Formula & Theory & Remark & Energy difference between interstitial B and the most stable state of B there [eV] \\
\hline
B GB diffusion in bcc W (along the Σ3(112)[1-10] STGB) & DFT (r2SCAN) & this method missed its lab check & 0.00 \\